WMoSSe3 (P2_1/m), two-dimensional (2D) nanosheet, 4 monolayers by r²SCAN+D3(BJ)-ATM => cleavage energy 0.34 J/m²
SrPbZnReO6 (I-4) by r2SCAN => net spin moment 0.10 μ_B/atom
Ti2V3C4 (C2/m), Mn on the vanadium site (Mn_V) (6-fold site), site fraction 1/9 by HSE06 => average DOS within approximately ±0.4 eV of the Fermi level 0.302 states/eV per atom, spin polarization near the Fermi level 1.76 %, net μ_spin per cell 2.263 Bohr magnetons, highest spin moment of any atom 3.029 Bohr magnetons
Mg2Y3CrS8 (R-3m), P substituting for S (next to 1 Mg and 3 Y), 1 in 16 by PBEsol (remark: doubtful: the moment doesn't fit the electron count, so bands are partly filled on this k-mesh) => net μ_spin per cell 6.556 Bohr magnetons, highest spin moment of any atom 2.796 Bohr magnetons
Sc5Bi3SbTe (Cm) by GAM (remark: doubtful: it includes the strain energy of another functional's geometry) => energy of mixing ΔE_mix (reference states: Sc5Bi4Te and Sc5Sb4Te, both in space group I4/m) 1.660 meV/atom
Cu2CdSnSSe3 (Cm), Te substituting for Se (site 2 of 2), 1 in 12 by PET-OMAD-S (machine-learned potential) => ΔE_sub 0.48 eV
Co2AuCu3Sn6 (P312), Fe on the Co site (Fe_Co) (next to 2 Cu and 6 Sn), site fraction 1/6 by WC => average DOS within approximately ±0.4 eV of the Fermi level 0.545 states/eV per atom, spin polarization near the Fermi level -5.77 %, net μ_spin per cell 1.582 Bohr magnetons, highest spin moment of any atom 1.692 Bohr magnetons
Ir2ZnAl (P4/mmm), Ag substituting for Ir, 1 in 16 by PBEsol => average DOS within approximately ±0.4 eV of the Fermi level 0.261 states/eV per atom